First-principles data

PbCoHBP2O9 in #2 | r2SCAN+U shifted to the HSE06 gap | direct absorption edge (α = 1 μm⁻¹) 5.67 eV | calculated onset energy in excess of the band gap Eg 0.71 eV | direct absorption edge (α = 10 μm⁻¹) 6.61 eV | linear absorption coefficient (direct transitions, 589 nm) 0.00 per μm | maximum theoretical PV efficiency for a 0.5-micrometer-thick absorber (direct absorption only) 0.0 %
AgGeCl3 in #161 | r2SCAN+rVV10 | hull distance 60 meV per atom | atomization energy per atom 3.04 eV per atom | mass density 3.59 g/cm³
MgRhPt6 in #123 | r2SCAN | Rh 4d partial density of states at the Fermi level per eV per Rh atom 1.99 | Pt 5d partial density of states at the Fermi level per eV per Pt atom 1.09
LaSc2Pd in #123 | r2SCAN | calculated band gap 0.00 eV
K2Sc2US6 in #12 | HSE06 | calculated Eg (direct) 2.64 eV
HgAl2O4 in #82 | r2SCAN+SOC | magnitude of the valence-band spin splitting 60 meV | magnitude of the conduction-band spin splitting 0.00 meV
Y3ZrO in #221 | r2SCAN (remark: metallic, and in good metals electrons carry most of the heat) | electronic thermal conductivity LσT at room temperature (Wiedemann–Franz) 14 W/(m·K) | K/G 1.77 | longitudinal wave velocity 4.84 km s⁻¹ | vt 2.75 km s⁻¹ | average sound velocity 3.05 km s⁻¹ | characteristic Debye temperature Θ 318 K | minimum lattice thermal conductivity 0.70 W/(m·K)
BaSnGe3O9 in #188 | r2SCAN | K/G 2.45 | longitudinal wave velocity 5.76 km s⁻¹ | vt 2.96 km s⁻¹ | average sound velocity 3.32 km s⁻¹ | characteristic Debye temperature Θ 398 K | minimum lattice thermal conductivity 1.1 W/(m·K)
YMg4Pt5 in #123 | r2SCAN | CIELAB lightness 85 | redness (a*) 1 | b* value 8 | metric chroma C*ab 8
Ba4RhAu in #15 | r2SCAN+rVV10 | average atomic basin volume of barium from Bader analysis 43.3 Å^3 | average atomic basin volume of rhodium from Bader analysis 42.1 Å^3 | average atomic basin volume of gold from Bader analysis 45.9 Å^3
Ti6In2N in #139 | r2SCAN (remark: metallic, and in good metals electrons carry most of the heat) | K/G 2.01 | longitudinal wave velocity 6.05 km s⁻¹ | vt 3.31 km s⁻¹ | average sound velocity 3.69 km s⁻¹ | characteristic Debye temperature Θ 435 K | minimum lattice thermal conductivity 1.1 W/(m·K)
Y3RhIr2Zn2Sn in Amm2, 119Sn Mössbauer spectrum | r2SCAN | tin isomer shift referenced to SnO2 or CaSnO3 1.71 mm/s | Sn quadrupole splitting -0.17 mm/s | principal EFG component Vzz at the Sn site 2.00 ×10²¹ V/m² | (Vxx − Vyy)/Vzz at the Sn site 0.30
YZr3 in #194 | r2SCAN | Zr–Zr nearest-neighbor distance 3.21 Å | shortest Y–Zr bond length 3.29 Å
V6CrRh in #65 | r2SCAN | largest spin magnetic moment in an atom-centered sphere 0.57 Bohr magnetons
CH3NH3F in #160 | r2SCAN+rVV10 | mean atomic volume 8.1 Å3/atom
Fr2YInBr6 in #225 | r2SCAN+rVV10 shifted to the HSE06 gap | direct absorption edge (α = 10 μm⁻¹) 4.43 eV | linear absorption coefficient (direct transitions, 589 nm) 0.00 per μm | maximum theoretical PV efficiency for a 0.5-micrometer-thick absorber (direct absorption only) 0.9 %
MnCu4Au in #65 | r2SCAN | avg. Bader charge (Mn) 0.87 e | avg. Bader charge (Cu) 0.00 e | avg. Bader charge (Au) -0.88 e
β1-NiZn in #123 | r2SCAN | ε1 at 633 nm -7.1 | optical dielectric constant (imaginary part, 633 nm) 14
CsLuCr2O8 in #164 | r2SCAN | mean atomic volume 19.2 Å3/atom
Nb2Fe3Cu in P63/mmc | r2SCAN | unscreened plasma frequency 2.51 eV | RMS Fermi velocity 1.96 ×10⁵ m/s | bulk resistivity × electron mean free path 16.6 ×10⁻¹⁶ Ω m² | lowest plasma frequency ωp 2.15 eV | maximum plasma energy ħω_p 2.67 eV | ρ × λ (best axis) 15.7 ×10⁻¹⁶ Ω m²
NiTi3S6 in #163 | r2SCAN | number of 3d electrons per nickel atom in filled states 8.6 | mean energy of the filled nickel 3d states measured from the Fermi level -2.47 eV | number of 3d electrons per titanium atom in filled states 2.7 | mean energy of the filled titanium 3d states measured from the Fermi level -3.43 eV | number of 3p electrons per sulfur atom in filled states 4.6 | mean energy of the filled sulfur 3p states measured from the Fermi level -4.00 eV
Tl3YSn2Se6 in #12 | r2SCAN+rVV10 | unscreened plasma frequency 2.04 eV | RMS Fermi velocity 2.97 ×10⁵ m/s | bulk resistivity × electron mean free path 37.7 ×10⁻¹⁶ Ω m² | lowest plasma frequency ωp 1.67 eV | maximum plasma energy ħω_p 2.47 eV | ρ × λ (best axis) 25.5 ×10⁻¹⁶ Ω m²
Cs4GeSe4 in P42/nmc | r2SCAN+rVV10 | average atomic basin volume of cesium from Bader analysis 41.3 Å^3 | average atomic basin volume of germanium from Bader analysis 14.6 Å^3 | average atomic basin volume of selenium from Bader analysis 44.2 Å^3
La9In5S21 in #146 | r2SCAN | number of 5d electrons per lanthanum atom in filled states 1.7 | number of 4f electrons per lanthanum atom in filled states 0.2 | centroid of the occupied La 4f PDOS (E_VBM = 0) -1.34 eV | number of 5s electrons per indium atom in filled states 0.9 | centroid of the occupied In 5s PDOS (E_VBM = 0) -6.25 eV | number of 5p electrons per indium atom in filled states 1.6